When rhombohedral Ti2NbMo2 in R-3m is calculated with r²SCAN (remark: 49% if the elements aren't told apart), the fraction of the Wulff shape covered by the predominant {hkl} family is 26 %. When cubic lithium zinc antimonide is calculated with G0W0 with the Wannier-Mott model (from r²SCAN) (remark: with the binding by the Wannier-Mott model), the lowest direct exciton energy (G0W0+BSE) is 1.63 eV. We ran r²SCAN on the (010) facet of orthorhombic TbSnGe in Cmcm and found that its workfunction is 4.3 eV. We ran r²SCAN+rVV10 on monoclinic manganese phosphorus triselenide in C2/m and found that its magnetic moment is 0.0 μ_B/atom. We ran r²SCAN on the (001) surface of Hf15HgC8N8 in P1 and found that its surface energy γ is 1.7 J/m2. We ran r²SCAN+U on triclinic Sr16FeSc7W8O48 in P-1 (remark: the magnetic order is undecided) and found that its magnetic moment is 0.0 μ_B/atom. We ran r²SCAN+U+rVV10 on Na2Mn(SO4)2 in C2/c and found that its G-modulus is 29 GPa and its modulus of elasticity in tension is 73 GPa. When the (001) facet of orthorhombic Y3Ge5 in Fdd2 is calculated with RPBE (remark: on the second side of (001), next to Ge and Y, at a higher saddle than the lowest, with the bond at 1.25 Å), the RPBE energy of the N2 dissociation transition state relative to the gas-phase molecule and clean surface is 1.481 eV.